Computed values

Q: What does LDA give for TiNbSi₄ (Amm2)?
A: The density of states within about 0.2 eV of the Fermi energy is 0.408 states/eV per atom.

Task: estimate the PBEsol result for NbVN₂ (Pmm2) (+0.75% biaxial strain in the (001) plane).
Answer: density of states within about 0.2 eV of the Fermi energy 0.132 states/eV per atom, strain energy per atom 2.506 meV per atom and average in-plane stress (σxx + σyy)/2 (tensile > 0) 5.571 GPa

Task: estimate the LDA result for Ba₂VRuO₆ (P4/mmm).
Answer: density of states within about 0.2 eV of the Fermi energy 0.473 states/eV per atom and maximum local spin moment 0.673 μB

Q: What does r2SCAN give for WMoRhCo (Pmmm) (at 7.5 GPa)?
A: The density of states within about 0.2 eV of the Fermi energy is 0.495 states/eV per atom and the Fermi-surface average of vF is 6.431 10⁵ m/s.

Q: What does r2SCAN give for Zr₂V₃W₄Mo (Cmm2) (+2% uniaxial strain along [010])?
A: The density of states within about 0.2 eV of the Fermi energy is 0.900 states/eV per atom, the strain energy per atom is 3.962 meV per atom and the axial stress under uniaxial loading (tensile positive) is 4.295 GPa.

Task: estimate the WC result for fcc Cu.
Answer: density of states within about 0.2 eV of the Fermi energy 0.299 states/eV per atom and Fermi-surface average of vF 10.88 10⁵ m/s

Q: What does AM05 give for CoNiAl₂ (P2₁) (-3% uniaxial strain along [100])?
A: The density of states within about 0.2 eV of the Fermi energy is 0.741 states/eV per atom.

Q: What does PBE give for TiCu (Amm2) (-3% uniaxial strain along [100])?
A: The density of states within about 0.2 eV of the Fermi energy is 1.045 states/eV per atom, the strain energy per atom is 4.854 meV per atom and the axial stress under uniaxial loading (tensile positive) is -3.461 GPa.

Task: estimate the GFN1-xTB (tight binding) result for NbWS2Se2 (P-6m2) (-1.5% uniaxial strain along [0001]).
Answer: density of states within about 0.2 eV of the Fermi energy 0.809 states/eV per atom, strain energy per atom 0.891 meV per atom and axial stress under uniaxial loading (tensile positive) -1.319 GPa

Q: What does RPBE give for Hg₂AsBr (R3m) (on the lattice of Hg2AsCl)?
A: The density of states within about 0.2 eV of the Fermi energy is 0.104 states/eV per atom.

Q: What does optB88-vdW give for Fe₅Pd₄Pt (P4/mmm)?
A: The density of states within about 0.2 eV of the Fermi energy is 0.647 states/eV per atom, the spin polarisation near the Fermi level is -57.27 % and the maximum local spin moment is 2.879 μB.

Task: estimate the PBE result for SnNb3C2Ge2 (P3m1).
Answer: density of states within about 0.2 eV of the Fermi energy 0.746 states/eV per atom

Task: estimate the PBEsol result for W₂MoC₃ (P6̄m2) (-1% uniaxial strain along [11-20]).
Answer: density of states within about 0.2 eV of the Fermi energy 0.167 states/eV per atom

Q: What does r2SCAN give for Mo₂Co (Fm3̄m)?
A: The density of states within about 0.2 eV of the Fermi energy is 1.225 states/eV per atom.

Q: What does WC give for IrCo2Ni (P4/mmm) (at 16 GPa)?
A: The density of states within about 0.2 eV of the Fermi energy is 1.519 states/eV per atom, the Fermi-surface average of vF is 2.652 10⁵ m/s, the spin polarisation near the Fermi level is -27.41 % and the maximum local spin moment is 1.304 μB.

Q: What does LDA give for Li₃Cd (Fm3̄m) (+1.5% uniaxial strain along [111]) (remark: doubtful: the k-mesh, or the interpolation on it, may be too coarse)?
A: The density of states within about 0.2 eV of the Fermi energy is 0.449 states/eV per atom and the Fermi-surface average of vF is 7.704 10⁵ m/s.

Q: What does LDA give for GeGa₂S₄ (R3̄m)?
A: The density of states within about 0.2 eV of the Fermi energy is 0.152 states/eV per atom.

Q: What does BLYP give for bcc Ru?
A: The density of states within about 0.2 eV of the Fermi energy is 2.228 states/eV per atom and the Fermi-surface average of vF is 3.360 10⁵ m/s.

Task: estimate the PBE result for HfNbCN (R3m) (+1.5% biaxial strain in the (0001) plane).
Answer: density of states within about 0.2 eV of the Fermi energy 0.337 states/eV per atom and Fermi-surface average of vF 6.637 10⁵ m/s

Q: What does SCAN give for Ge₂Ga₂Te₅ (P3̄m1)?
A: The density of states within about 0.2 eV of the Fermi energy is 0.338 states/eV per atom.

Q: What does r2SCAN give for ordered PbGe₀.₂₅Sn₀.₇₅ (P2) (+1% uniaxial strain along [001])?
A: The density of states within about 0.2 eV of the Fermi energy is 0.154 states/eV per atom, the strain energy per atom is 0.314 meV per atom and the axial stress under uniaxial loading (tensile positive) is 0.330 GPa.

Task: estimate the r2SCAN result for Nb₃MoCN₃ (Pmm2).
Answer: density of states within about 0.2 eV of the Fermi energy 0.431 states/eV per atom

Task: estimate the PBE result for W₃Mn (R3̄m).
Answer: density of states within about 0.2 eV of the Fermi energy 0.805 states/eV per atom, Fermi-surface average of vF 4.508 10⁵ m/s, spin polarisation near the Fermi level 38.94 % and maximum local spin moment 1.519 μB

In experiments on InAs (F-43m), the shear modulus is 28 GPa and the Young's modulus is 74 GPa.
Q: What does r2SCAN+SOC give for rock-salt InAs?
A: The density of states within about 0.2 eV of the Fermi energy is 0.540 states/eV per atom, the Fermi-surface average of vF is 7.677 10⁵ m/s, the arithmetic mean of the Voigt and Reuss shear moduli is 33.34 GPa, the Hill-averaged Young's modulus is 86.72 GPa, the elastic tensor component C11 is 148.7 GPa and the elastic tensor component C12 is 34.38 GPa.